Fe2YO4 in C2/m, #12 by r2SCAN+U -> nearest-neighbour Fe–O distance 1.95 Å, nearest-neighbour Y–O distance 2.28 Å
high-temperature clinoenstatite (MgSiO3) in C2/c, #15, silicon-on-magnesium antisite (Si_Mg), Wyckoff position 4e at (0, 0.1, 0.25) by r2SCAN with HSE06 band edges (remark: further charges may be stable) -> spectral width of the emission at T = 300 K (h⁺ capture, initial q = +1) 0.99 eV
Au5Ba in P6/mmm, #191, (0001) slab, top layer 3 Au, then BaAu2 by DFT-r2SCAN -> electron work function 4.67 eV
β-Ga2O3, oxygen vacancy hopping, q = +2 by DFT-HSE06 (remark: not checked against measurements) -> activation barrier for one jump of 2.81 Å (third-shortest jump length) 2.05 eV
arsenopyrite-type RhSb2, selenium atom occupying an antimony lattice site (Se_Sb), Wyckoff position 4e at (0.16, 0.14, 0.83) by r2SCAN with HSE06 band edges -> (+/0) defect level above the top of the valence band 0.11 eV, (+/0) defect level below the bottom of the conduction band 0.01 eV
LiNaCO3 in P1, #1, (001) slab, top layer Na, then Na and O, from the bulk band edges by DFT-HSE06 -> ionization potential 5.74 eV
Sr7ZrB6O18 in R-3, #148, lanthanum atom occupying a strontium lattice site (La_Sr), Wyckoff position 3a (0, 0, 0) by DFT-HSE06 (remark: further charges may be stable) -> (+/0) defect level above the top of the valence band 5.05 eV, (+/0) defect level below the bottom of the conduction band 0.82 eV, (0/-) defect level above the top of the valence band 5.29 eV, (0/-) defect level below the bottom of the conduction band 0.58 eV
antipolar orthorhombic ZrO2, chlorine atom occupying an oxygen lattice site (Cl_O), 8c position, (x, y, z) = (0.13, 0.71, 0.37), growth chemical potentials minimizing the defect's E_form by r2SCAN with HSE06 band edges (remark: further charges may be stable) -> formation energy for E_F in the middle of the band gap 0.61 eV
AgGe2As3 in Cc, (001) surface, ending in 3 As over AgGe2 and, on the other side, ending in AgGe2 over 3 As by DFT-r2SCAN -> average surface energy 0.52 J m-2, mean direction-averaged surface stress (tensile positive) 0.8 N/m
Nb4Li2O11 in C2/m, #12 by r2SCAN+rVV10 -> calculated smallest direct gap 3.25 eV
W2Ag2O7 in P-1, #2, (011) slab, top layer Ag, then O, from the bulk band edges by DFT-HSE06 -> ionization potential 6.59 eV
Co2(SeO3)F2 in Pnma, (010) surface, ending in F over Co by r2SCAN+U -> Δz of surface F (positive away from the slab center) 0.16 Å
Na3GeTe3 in P2_1/c, #14, (010) slab, top layer Na, then Te, from the bulk band edges by DFT-HSE06 -> conduction band minimum below the vacuum level 2.47 eV
Cd4SeS3 in R3m, #160, vanadium atom occupying a cadmium lattice site, Wyckoff position 3a (0, 0, 0) by r2SCAN+rVV10 with HSE06 band edges -> spectral width of the emission at T = 300 K (h⁺ capture, initial q = 0) 0.35 eV
SnTiO4 in Cm, #8, antimony atom occupying a tin lattice site (Sb_Sn), Wyckoff position 2a (0.68, 0, 0.65) by r2SCAN with HSE06 band edges -> number of unpaired electrons per defect of charge +1 0.00, number of unpaired electrons per defect of charge 0 1, number of unpaired electrons per defect of charge -1 0.00
Ga3LaSrO7 in Cmm2, #35, interstitial hydrogen (H_i), at the chemical potential limit most favorable to the defect by r2SCAN with HSE06 band edges -> formation energy for E_F in the middle of the band gap 0.27 eV
CaMnSi2O6 in C2/c, (11-1) surface, ending in CaO over Si by r2SCAN+U -> Δz of surface O (positive away from the slab center) -0.06 Å, Δz of surface Ca (positive away from the slab center) -0.33 Å
CuCrO2 in P63/mmc, (10-11) surface, ending in half a plane of Cr over O, from the bulk band edges by r2SCAN+U -> ionization potential 4.28 eV
CaMg3(CO3)4 in R32, Ca vacancy by r2SCAN with HSE06 band edges (remark: further charges may be stable) -> (-/2-) defect level above the top of the valence band 2.49 eV, (-/2-) defect level below the bottom of the conduction band 4.54 eV
zircon-type YAsO4 in I41/amd, Si on As's site by r2SCAN with HSE06 band edges (remark: further charges may be stable) -> (0/-) defect level above the top of the valence band 1.82 eV, (0/-) defect level below the bottom of the conduction band 4.29 eV
inverse perovskite InDy3N, (100) slab, top layer DyIn, then Dy2N by DFT-r2SCAN -> electron work function 3.17 eV
alpha-Mo3Bi2O12, interstitial hydrogen (H_i) by r2SCAN with HSE06 band edges -> zero-phonon line energy E_ZPL for capture of a hole by the defect with charge 0 2.87 eV, reorganisation energy λ for hole capture by a centre of charge 0 0.93 eV, E_em (radiative h⁺ capture, initial charge 0) 1.94 eV, spectral width of the emission at T = 300 K (h⁺ capture, initial q = 0) 0.64 eV
MnIr3Al4 in Pmmm, (011) surface, ending in MnAl over IrAl by DFT-r2SCAN -> electron work function 3.81 eV
orthorhombic YF3, diffusion of interstitial copper, q = +2, unpaired electrons: 1 by DFT-HSE06 -> migration energy (E_m) parallel to [0 1 0] 1.71 eV
CuY3O6 in P-1, #2, nitrogen atom occupying an oxygen lattice site (N_O), site multiplicity 2, Wyckoff letter i, coordinates 0.15, 0.29, 0.39 by r2SCAN with HSE06 band edges -> number of unpaired electrons per defect of charge +3 0.00, number of unpaired electrons per defect of charge +2 1, number of unpaired electrons per defect of charge +1 0.00, number of unpaired electrons per defect of charge 0 1, number of unpaired electrons per defect of charge -1 0.00
WMgO4 in P2/c, #13, (001) slab, top layer O, then O and MgW, from the bulk band edges by DFT-r2SCAN -> conduction band minimum below the vacuum level 4.52 eV
cubic Y2O3, calcium–hafnium defect pair (Ca_Y–Hf_Y) by DFT-r2SCAN (remark: at or just beyond a band edge in HSE06) -> (-/2-) defect level above the top of the valence band 5.05 eV
Ru3Hf2Sb2 in R3m, #160, (01-12) slab, top layer 2 Sb, then 2 Ru by DFT-r2SCAN -> electron work function 4.69 eV
C2H7GdO8S in P-1, #2 by r2SCAN+rVV10 -> electron affinity of an isolated layer 2.21 eV, monolayer total magnetic moment 7 μB per formula unit, layer thickness z_max − z_min from atomic coordinates 7.40 Å, d_interlayer (bulk) 7.89 Å, shortest interlayer contact 1.72 Å
ordered zinc blende SiGe, diffusion of interstitial oxygen, q = 0 by DFT-HSE06 (remark: The final single points moved r2SCAN's barrier by -0.16 eV, so it depends on the k-points, or on which electronic state a run finds) -> migration barrier in all three dimensions 2.30 eV
Ag2O3 in Fdd2, #43, interstitial hydrogen (H_i) by r2SCAN with HSE06 band edges -> (+/0) defect level above the top of the valence band 1.68 eV, (+/0) defect level below the bottom of the conduction band 0.07 eV
Sr2P4O12·6H2O in P-1, #2, (010) slab, top layer 2 H, then H and O by DFT-r2SCAN -> mean in-plane tensile surface stress 0.4 N/m